Simulation summary

Crystal & Space group & Method & Mean distance from the Si site to its 6 nearest neighbours [Å] \\
\hline
SiTeS4 & P2/m & r²SCAN+D3(BJ) & 2.347 \\
CdSiGeO5 & C2/c & HSE06 & 1.797 \\
monoclinic HfSi2O6 & No. 8 & r2SCAN & 1.822 \\
monoclinic lutetium orthosilicate & No. 15 & HSE06 & 1.815 \\
monoclinic MgSiP2O8 & No. 12 & r2SCAN & 1.784 \\
monoclinic zinc metasilicate & No. 12 & r2SCAN & 1.817 \\
monoclinic In3Si2Bi2 & No. 12 & PBEsol & 2.752 \\